DFT results

[Ge(H₂PO₄)(H₂O)₃]+ in water, seesaw, singlet, ligand bound by 1 phosphoryl O, protonated at phosphoryl O ×2; ligand, in any protonation state: phosphate | ωB97M-V/SMD//B3LYP-D4 with no outer waters | HOMO eigenvalue: -10.488 eV | lowest unoccupied MO energy (orbital may be spatially diffuse): 0.689 eV | solvation free energy (continuum model): -354.3 kJ mol⁻¹ | dipole moment in the center-of-mass frame: 11.08 D
[AsO₂(C₂O₄)]³⁻ dissolved in water, trigonal pyramidal, singlet, ligand bound by 1 carboxyl O; ligand, in any protonation state: oxalate | ωB97M-V/SMD//B3LYP-D4 with no outer waters | HOMO eigenvalue: -8.103 eV | lowest unoccupied MO energy (orbital may be spatially diffuse): 1.256 eV | solvation free energy (continuum model): -1741.8 kJ mol⁻¹ | dipole moment in the center-of-mass frame: 9.01 D
aqueous [Ba(C3H2O4)(OH)(H2O)5]⁻, distorted capped trigonal prismatic, singlet, ligand bound by 1 carboxyl O; ligand, in any protonation state: malonate | ωB97M-V/SMD//B3LYP-D4 with no outer waters | HOMO eigenvalue: -9.625 eV | lowest unoccupied MO energy (orbital may be spatially diffuse): 0.415 eV | solvation free energy (continuum model): -419.1 kJ mol⁻¹ | dipole moment in the center-of-mass frame: 15.77 D
[Au(C₂H₄NO₂)₂]+ in water, square planar, singlet, ligand bound by 2 amine N and 2 carboxyl O; ligand, in any protonation state: glycinate | ωB97M-V/SMD//B3LYP-D4 with no outer waters | HOMO eigenvalue: -10.879 eV | lowest unoccupied MO energy (orbital may be spatially diffuse): -1.447 eV | solvation free energy (continuum model): -393.2 kJ mol⁻¹ | dipole moment in the center-of-mass frame: 0.01 D
[Pt(C₃H₂O₄)₂]²⁻ in aqueous solution, square planar, singlet, ligand bound by 4 carboxyl O; ligand, in any protonation state: malonate | ωB97M-V/SMD//B3LYP-D4 with no outer waters | HOMO eigenvalue: -9.043 eV | lowest unoccupied MO energy (orbital may be spatially diffuse): 0.841 eV | solvation free energy (continuum model): -696.1 kJ mol⁻¹ | dipole moment in the center-of-mass frame: 4.71 D